substitutional N on an O site near the amorphous SiO2/amorphous InGaZnO4 interface, interface 1, depth 0.3 Å into a-SiO2, CN(In) = 1, CN(Si) = 1, CN(Zn) = 1
functional: DFT-HSE06
remark: one site in one model; a metastable level; includes a wider rearrangement of the stack; this method missed its lab check
E(+1/0) − E_V, with E_V of amorphous InGaZnO4: 2.10 eV
E_c − E(+1/0), amorphous InGaZnO4: 0.52 eV
E(+1/0) − E_V, with E_V of amorphous SiO2: 2.50 eV
E_c − E(+1/0), amorphous SiO2: 4.97 eV